compound & symmetry & theory & result \\
\hline
Li2UO4 (lithium monouranate) & Cmmm, no. 65 & r2SCAN & lowest Γ-point phonon frequency excluding acoustic modes (imaginary reported as negative) -110.4 cm-1; average electronic part of the relative permittivity 3.618; direction-averaged n(0) 1.902 \\
Ba2ZnB2O6 & R-3m, no. 166 & WC & lowest Γ-point phonon frequency excluding acoustic modes (imaginary reported as negative) 62.56 cm-1 \\
Ni2Pt7 & Fmmm, no. 69 & EAM (force field) & lowest Γ-point phonon frequency excluding acoustic modes (imaginary reported as negative) 78.01 cm-1 \\
Fe4PtPdNi2 & Cmmm & PBEsol & lowest Γ-point phonon frequency excluding acoustic modes (imaginary reported as negative) 122.8 cm-1 \\